Simulation summary

[rev-vdW-DF2] PbSi₂C₂Sn in P3m1, uniaxially strained by -3.6% along [0001]: average strain perpendicular to the loading direction = 0.169 %
[PET-OMat-S (machine-learned potential)] Hf₅NbN₆ in C2/m, biaxial ε_∥ = -0.75%, (001) plane: cell volume per atom = 11.5 Å³ per atom
[GGA-PBEsol] Mg₂CdZn₃O₆ in P3m1, biaxial ε_∥ = -2.4%, (112̄0) plane: directional harmonic mean hole mass ⟨1/m_h*⟩⁻¹ = 1.120 m_e, E(ε) − E(0) = 11.31 meV per atom, average in-plane stress (σ_xx + σ_yy)/2 (tensile > 0) = -7.604 GPa
[HSE06@PBE] SnMoO₅ in P2₁/m: calculated band gap = 4.10 eV